Simulation summary

[r2SCAN+rVV10] non-crystalline As10Ge40S7Te43 (remark: a learned potential made the glass): volumetric mass density = 5.168 g/cm³, E-modulus = 27.1 GPa, average number of nearest neighbors per atom = 2.92, average bond length = 2.593 angstrom, formation energy per atom (E_form) = 0.0297 eV per atom
[r2SCAN+rVV10] non-crystalline HfYOxNy (Hf:Y = 61:39, O:N = 78:22) (remark: a learned potential made the glass): volumetric mass density = 7.926 g/cm³, E-modulus = 134 GPa, average cation coordination = 6.07, average bond length = 2.196 angstrom, formation energy per atom (E_form) = -3.30 eV per atom